Computed values

Crystal	Symmetry	Case	Functional	Result
Li2CeP2	P-3m1	-	r²SCAN	clamped-ion dielectric permittivity ε(∞) 12.2; lattice contribution to the static dielectric constant 10.1; optical refractive index 3.50; birefringence Δn 0.792; sub-gap reflectivity R 0.308; α_el 18.7 Å³ per formula unit
eitelite Na2Mg(CO3)2	-	conduction electrons	HSE06 with spin–orbit coupling	S (900 K, doping 1e+18 cm⁻³) -659 μV/K; S (900 K, doping 1e+19 cm⁻³) -461 μV/K; S (900 K, doping 1e+20 cm⁻³) -267 μV/K; S (900 K, doping 1e+21 cm⁻³) -102 μV/K
La5Sb3Br	P63/mcm	-	PBEsol with spin–orbit coupling	ħω_p 2.3 eV; r.m.s. band velocity at the Fermi level 0.33 ×10⁶ m/s; N(E_F) for both spins 0.55 per eV per atom; EPC constant λ 0.26; transport e-ph coupling strength (λ_tr) 0.29; median phonon energy weighted by α_tr²F(ω)/ω 12 meV
CaCu2O2	I41/amd	electrons	HSE06 with spin–orbit coupling	maximum S²σ/τ at 300 K 2.2 ×10¹⁰ W/(m K² s); maximum S²σ/τ at 600 K 6.4 ×10¹⁰ W/(m K² s); maximum S²σ/τ at 900 K 13 ×10¹⁰ W/(m K² s)
W2MoSe6	P-6m2	-	r2SCAN and r2SCAN+rVV10	ω_LO,max 355 cm⁻¹
Er3Cu4Si4	Immm	-	r²SCAN	critical temperature T_c (Coulomb pseudopotential μ* = 0.10, 4f moments excluded) 0.00 K; critical temperature T_c (Coulomb pseudopotential μ* = 0.16, 4f moments excluded) 0.00 K
InSnMoO6	P42nm	at 600 K	r2SCAN+U	cubic anharmonic force as a percentage of the harmonic force at classical thermal displacements 20; percentage contribution of four-phonon processes to the scattering of heat-carrying phonons 8; coherence contribution to lattice thermal conductivity in percent 9
Al5O3N3	Pmm2	T = 300 K	r²SCAN	lattice thermal conductivity along the a axis within a single 100 nm grain 69 W/(m K); κ_L along b in a single 100 nm grain 16 W/(m K); lattice thermal conductivity along the c axis within a single 100 nm grain 27 W/(m K)